When the reaction C3H8(g) → CH(CH3)2* + H* (dissociative adsorption; CH(CH3)2 goes to the Ga atom and H to the N atom) at two bonded surface atoms (bare Ga and bare N) on clean GaN(11-20) (1.14 nm² cell) is calculated with r2SCAN+rVV10, the TS bond length of the new C-Ga bond is 2.22 Å, the TS bond length of the new H-N bond is 1.34 Å, the TS bond length of the scissile C-H bond is 1.47 Å and the lower bound on the imaginary frequency of the transition state is 1595 cm^-1.